According to GGA-PBE, CoO (space group P42/mmc) (remark: doubtful) has a net magnetic moment of 0.21 μB/atom.